First-principles data

amorphous-phase ZrO<sub>2</sub>, reaction Zr-O + H2S → Zr-SH + H-O of one molecule with one Zr-O bond, attack on Zr bonded to 6 O, cleaving one 1.96 Å bond to O that bridges 2 Zr at 146°, site chosen for low product energy; r2SCAN+rVV10 (remark: barely checked against measurements; a learned potential made the glass; other bonds change too; probably about 0.2 eV too low, to judge by coupled cluster on molecules; the search is unsure in glasses with a metal); transition-state energy (relative to the free gas and the empty glass) 1.36 eV; activation barrier (from the molecule's lowest state beside the bond) 0.56 eV
hydroxylated HfO<sub>2</sub>(-111) of the monoclinic phase, with 2.3 terminal and 2.3 bridging OH groups per nm², reaction O-H* + SiH2Me2 → O-SiHMe2* + H2 (first ligand exchange), in-plane supercell area of 1.31 nm²; r2SCAN+rVV10 (remark: other bonds change too); calculated gap of the thin slab with its surface states (at the transition state) 4.42 eV; calculated gap of the thin slab with its surface states (after the step, with any gaseous product gone) 4.62 eV
MoO<sub>2</sub> adsorbed on Mo(321), in-plane cell area 1.11 nm²; rev-vdW-DF2 (remark: not checked against measurements; lies above a mixture of thinner and denser layers in rev-vdW-DF2); mean adsorption energy per adsorbate (negative if bound) (6.3 per nm²) -7.04 eV
bare W(110), reaction ZnEt* → Zn* + Et* (further dissociation; following ZnEt2 → ZnEt* + Et*; the grafted Zn is bonded to three W of the surface), 1.13 nm² cell; r2SCAN+rVV10 (remark: the saddle may be that of another motion); zero-point correction to the activation barrier -0.04 eV
reaction Ru(chd)(CO)3* → Ru(chd)(CO)2* + CO* on Ru(10-15) precovered with 5.9 CO per nm², 1.69 nm² cell, chd: 1,3-cyclohexadiene; harmonic transition-state theory on rev-vdW-DF2 (remark: this method missed its lab check on clean surfaces' barriers; may be too fast, as any rise to the separated fragments isn't counted); log10 of the forward rate constant in s⁻¹ (200 °C) 11.8; log10 of the forward rate constant in s⁻¹ (300 °C) 12.0; log10 of the forward rate constant in s⁻¹ (400 °C) 12.2
perovskite BaTiO3 with 1 Y for Ti and 1 interstitial H in 8 formula units, lowest arrangement found, stress-free, space group P1, pseudocubic axes a ≤ b ≤ c; GGA-PBEsol (remark: the same calculation in r2SCAN+rVV10 missed its lab check; the cell is polar, so this may be a frozen ferroelectric's response); soft-mode frequency along a 127 cm-1; soft-mode frequency along b 137 cm-1; soft-mode frequency along c 149 cm-1; soft-mode share of the ionic permittivity along a 0.15; soft-mode share of the ionic permittivity along b 0.12; soft-mode share of the ionic permittivity along c 0.28
atomic carbon (one atom) on free-standing pristine ML 1H-WSe<sub>2</sub>, at a site where it displaces an atom of the sheet; r2SCAN+rVV10 (remark: bonds of the sheet break open); distance from the sheet's mid-plane 1.10 Å; lateral distance from the defect's centre 1.91 Å; shortest distance from the guest C to the sheet's Se 1.82 Å; shortest distance from the guest C to the sheet's W 2.16 Å
cleavage of RhCl(CO)<sub>2</sub>* into Rh(CO)<sub>2</sub>* and Cl* on RhAl(110) with Al/Rh termination and 5.9 preadsorbed Cl per nm², in-plane cell area 1.01 nm²; harmonic transition-state theory on rev-vdW-DF2 (remark: this method missed its lab check on clean surfaces' barriers; the saddle has no imaginary mode on a rigid slab; may be too fast, as any rise to the separated fragments isn't counted); log10 of the reaction probability per collision from the gas (300 °C, if the layer doesn't block it) 0.0
aqueous reaction H14N6Si4 (SMILES N[Si]1(N)N[SiH2]N[SiH2]N[SiH2]N1) + H2O → Si(OH)(NH2)2(NHSiH2NHSiH2NHSiH2NH2), 1 molar in pure water, molecules treated as undissociated, explicit solvent omitted; ωB97M-V/C-PCM//B3LYP-D4 (remark: checked against only a few measurements); Gibbs energy of reaction at 25 °C -19.3 kJ/mol
amorphous La2O3, reaction La-O + HCl → La-Cl + H-O of one molecule with one La-O bond, at one 2.78 Å bond picked for a low transition state and for a low product, with the attacked La bonded to 7 O, and the leaving O to 4 La at angles of 83°, 103° and 163° to the bond; PBE0-D3(BJ) on r2SCAN+rVV10 geometries (remark: a learned potential made the glass; the molecule falls apart with no barrier); calculated gap of the cell at Γ (in the product) 5.58 eV
acetic-acid-assisted hydrolysis of the Si-O bond in SiF<sub>3</sub>-OSiH<sub>3</sub>, a cluster model of SiO<sub>2</sub>, in aqueous solution, 1 M etchant, 3 more waters treated explicitly, associative channel; PBE0-D3(BJ)/SMD//B3LYP-D4 (remark: this method missed its lab check; the change with temperature is unreliable); log10 of the Eyring rate per bond in s⁻¹ (80 °C, 1 mol/L of etchant) 6.3
4H-silicon carbide, carbon-phosphorus pair (C<sub>Si</sub>–P<sub>Si</sub>), both on k sites of Si, spin moment 0 μB in charge state +1 and 1 μB in charge state 0; HISS (remark: one charge is never the lowest (negative U)); mass-weighted displacement ΔQ between the charge states (+1/0) 2.89 amu^½ Å; largest displacement of an atom between the charge states (+1/0) 0.52 Å
six-coordinate site of α-AlF<sub>3</sub>(01-12), ligand transfer F* + Si(CH3)4 → CH3* + SiF(CH3)3, which hands CH3 to a top Al atom (originally bonded to 6 F), surface area of 1.92 nm² per cell; r2SCAN+rVV10 (remark: the product has a lower form); C-Al distance in the product between the atoms that were meant to bond 2.58 Å
wurtzite AlN (space group P63mc), Hf on Al's site next to interstitial H, charge +1, spin 1/2, about Cs symmetry, nucleus: N with 3 Al at 1.90 to 1.92 Å and 1 Hf at 2.06 Å, 2.19 Å from the atom with the most spin; HSE (remark: this charge is never the stable one); net p spin on the atom (in its PAW sphere) 0.037 electrons
ordered Ga<sub>0.25</sub>Al<sub>0.75</sub>P (space group P-43m), rhodium dopant on an aluminum site, atomically ordered alloy; DD-RSH-CAM (remark: a charge may not be stable); highest stable charge 2 e; lowest stable charge -2 e
gaseous Pt(OH)2F4; PW6B95-D3(BJ)//ωB97X-D3(BJ) (remark: the singlet is spin-contaminated, so the true gap may be twice this; strong spin-orbit coupling is left out); energy of the singlet relative to the triplet 8.0 kJ/mol
wurtzite ZnO (space group P63mc), Ag on Zn's site next to Mg on Zn's site, charge +1, spin 1, about C1 symmetry, nucleus: Zn with 4 O at 1.95 to 2.03 Å, 3.31 Å from the atom with the most spin; DD-PBE0 on HSE06 geometries; quadrupole coupling eQVzz/h of ⁶⁷Zn 13.2 MHz; net spin on the atom (in its Voronoi cell) 0.003 electrons
amorphous Ga-Zn oxide (Ga:Zn = 1:2), Ga atom (bonded to 4 O; 2.44 Å from the defect) at an O vacancy with one H 2.1 Å away (charge +1; as H on metal; the missing O was bonded to 3 Ga; the metals nearest to the vacant site are Ga at 1.9 Å, Ga at 2.2 Å, Ga at 2.4 Å, Zn at 2.6 Å and Zn at 2.7 Å); HSE06 on r2SCAN geometries (remark: such values missed their lab check; a learned potential made the glass; the sign means little, as η is near 1); quadrupole coupling C_Q of ⁷¹Ga 28.5 MHz
cubic aluminum arsenide, beryllium-tellurium pair (Be<sub>Al</sub>–Te<sub>As</sub>), net charge 0 e; r²SCAN; Bader charge of As (mean over 3 atoms 2.9 Å from the defect's centre) -2.00 e; Bader charge of Al (mean over 3 atoms 3.4 Å from the defect's centre) 1.97 e; Bader charge of Al (mean over 5 atoms 4.1 Å from the defect's centre) 1.99 e; Bader charge of Al (mean over 3 atoms 4.9 Å from the defect's centre) 1.99 e
amorphous InGaZnO4 with 6.9 OH per nm², band of the Ga-O stretch of O bonded to Ga and Si (one mode per cell) at the reacting site after the step O-Si(SiCl3)Cl2* + H2O → O-Si(SiCl3)Cl(OH)* + HCl (earlier: Si2Cl6 binds at O-H and loses Cl as HCl; SiCl3 = trichlorosilyl), 1.2 nm² cell; rev-vdW-DF2 (remark: not checked against measurements; one small patch, and a learned potential made the glass; the product may have lower forms); infrared intensity (per cell, field normal to the surface) 4.8 km/mol
TiSi(210) slab with one Sb atom substituted at the Ti site 3.1 Å below its Si/Ti-terminated surface, a > c > b; rev-vdW-DF2 (remark: this method missed its lab check on pure metals); substitution energy (Sb taken from gaseous SbH3 minus 3/2 H2, Ti returned to solid Ti) 2.64 eV; segregation energy (from the like site 5.1 Å deep, negative if this site is favored) -0.83 eV
ordered Hf<sub>0.5</sub>Zr<sub>0.5</sub>O<sub>2</sub> (space group Pc), nitrogen in an interstitial position, spin state with total moment 1 μB for defect charge 0 and 0 μB for defect charge -1; HSE06 + one-dimensional multiphonon theory (remark: one vibration describes it poorly; the host also self-traps holes; other routes probably dominate; depends on where the coupling is taken; such values missed their lab check badly, and real capture can be far faster); direct multiphonon capture cross-section at 300 K (hole capture at charge -1) 9.6e-16 cm²; direct multiphonon capture cross-section at 150 K (hole capture at charge -1) 9e-16 cm²; direct multiphonon capture cross-section at 450 K (hole capture at charge -1) 1.5e-15 cm²; direct multiphonon capture coefficient at 300 K (hole capture at charge -1) 7.1e-09 cm³/s; activation energy of the capture cross-section near 300 K (hole capture at charge -1) 0.02 eV
TiN(111) with a full NH adlayer extending the nitrogen sublattice, C atom (in C6H18N3Zr; bonded to 3 H and N; one of 6 alike) of the adsorbed product of the step N-H* + Zr(NMe2)4 → N-Zr(NMe2)3* + HNMe2, surface coverage 1.08 nm⁻²; r2SCAN on r2SCAN+rVV10 geometries (remark: an idealized termination; the product may have lower forms; the hole is probably overscreened in this small cell); Bader charge of C (with the core hole, counting its charge) -0.77 e; adsorbate's gain of Bader electrons with the core hole (which overstates the charge transfer) 0.46
zinc-blende InP (space group F-43m), Sr on In's site, charge -1, no free-carrier scattering, 1e20 defects/cm³; PBEsol (partly with r2SCAN force constants) + T-matrix and Boltzmann transport (remark: the same calculation in r2SCAN missed its lab check on dopants that give free carriers; the defect's scattering is probably a little low); lattice thermal conductivity at 200 K 23.2 W/(m K); lattice thermal conductivity at 400 K 13.5 W/(m K); lattice thermal conductivity at 600 K 9.43 W/(m K)
reaction Al(N(CH3)2)2(CH3)* → Al(N(CH3)2)2* + CH3* on Al-terminated D023-ZrAl3(110); harmonic transition-state theory on RPBE//rev-vdW-DF2 (remark: no saddle was found on the path); log10 of the forward rate constant in s⁻¹ (200 °C) 9.6; log10 of the forward rate constant in s⁻¹ (300 °C) 10.4; log10 of the forward rate constant in s⁻¹ (400 °C) 11.0; log10 of the backward rate constant in s⁻¹ (300 °C, per site at unit coverages) 8.9; log10 of the reaction probability per collision from the gas (300 °C) -0.1
N_O near the a-HfO<sub>2</sub>/a-InGaZn<sub>4</sub>O<sub>7</sub> interface, site with 1 Ga, 1 In and 2 Zn neighbors in amorphous InGaZn<sub>4</sub>O<sub>7</sub>, 6.5 Å away from interface 2; HSE (remark: one site in one model); net spin moment (charge state 0) 1 μB; length of the N atom's shortest bond, to Ga (charge state 0) 1.864 Å; intrinsic atomic orbital (IAO) charge of the N atom (charge state 0) -0.93 e; largest Hirshfeld spin of one atom, on N (charge state 0) 0.68 μB
α-cristobalite SiO2(101) with 4.9 single silanols per nm², band of the O-C stretch of CH3 bonded to O (2 modes per cell) at the reacting site after the step O-H* + SiPh(OMe)3 → O-SiPh(OMe)2* + MeOH, 1.6 nm² cell; GGA-PBEsol (remark: not checked against measurements; another conformer than in r2SCAN+rVV10; the product may have lower forms); infrared intensity (per cell, field normal to the surface) 140 km/mol
vanadium aluminum carbide (V<sub>2</sub>AlC) (space group P6<sub>3</sub>/mmc), yttrium dopant on a vanadium site; r²SCAN; magnetic moment of Y 0 μB; relaxation volume 15.7 Å³; shortest Y-C distance 2.29 Å; shortest Y-Al distance 2.76 Å; shortest Y-V distance 2.96 Å
OsAl (space group Pm-3m), silver diffusion via vacancies, replacing osmium, with an osmium-site vacancy as its partner; r²SCAN; Bader charge of Ag (at the transition state) -0.88 e; magnetic moment of Ag (at the transition state) 0 μB; relaxation volume (at the transition state) 5.9 Å³; shortest Ag-Al distance (at the transition state) 2.67 Å; shortest Ag-Os distance (at the transition state) 2.92 Å
molybdenum phosphide (MoP) (space group P-6m2), fluorine in an interstitial position, most stable position, F coordination: 3 Mo + 6 P; r²SCAN; Bader charge of F -0.76 e; Bader volume of F 7.5 Å³
In<sub>2</sub>O<sub>3</sub> with an amorphous structure, In atom (with a share of the trapped electrons; neighbours O at 2.09, 2.14, 2.14 and 2.28 Å; nearest metal In at 3.08 Å; 1.81 Å from the defect) at an O vacancy with one H 3.8 Å away (charge -1; as H on metal; the missing O was bonded to 3 In; the metals nearest to the vacant site are In at 1.8 Å, In at 1.9 Å, In at 2.2 Å, In at 3.5 Å and In at 3.5 Å); r²SCAN (remark: such values missed their lab check, which had only other elements; a learned potential made the glass; it may ionize in a larger cell; metals trap two of the electrons, and in HSE06 such forms are almost never as stable as charge +1); quadrupole coupling C_Q of ¹¹⁵In -219 MHz; field-gradient asymmetry η 0.82
a free-standing (0001) film of 6 cation layers cut from wurtzite (P63mc) GaN, 2×2 cell, with 1 × (Cl⁻ added on the positive face and H⁺ added on the negative face) per 35 Å² cell; r2SCAN+rVV10 (remark: not checked against measurements; without spin, though a triplet is lower in r2SCAN+rVV10; it may have no barrier to the lower form; only metastable); change from the bulk in the spacing between cation layers 1 and 2 (counted from the polarization's positive face) -0.9 %; change from the bulk in the spacing between cation layers 2 and 3 (counted from the polarization's positive face) -0.3 %; change from the bulk in the spacing between cation layers 3 and 4 (counted from the polarization's positive face) -0.6 %; change from the bulk in the spacing between cation layers 4 and 5 (counted from the polarization's positive face) -0.5 %; change from the bulk in the spacing between cation layers 5 and 6 (counted from the polarization's positive face) 0.0 %